wolframite-type gallium tantalate, Lu$_{\mathrm{Ta}}$, 1 in 8 by GGA-PBEsol => largest local spin magnetic moment μ$_{spin}$ 0.241 Bohr magnetons
Co6 Ga5 Hf1 in No. 65, (010) facet, 12.2 Å film by HSE => largest local spin magnetic moment μ$_{spin}$ 1.829 Bohr magnetons